First-principles data

compound, space group, case, functional, atomic volume [Å^3/atom]
rhombohedral ordered Mg0.25Zn0.75S0.5Se0.5, "R3m, #160", -0.5% uniaxial strain parallel to [0001], r2SCAN+D3(BJ), 21.5
Na2SnF6, P-31m, -, PET-MAD-S 1.6 (machine-learned potential), 13.4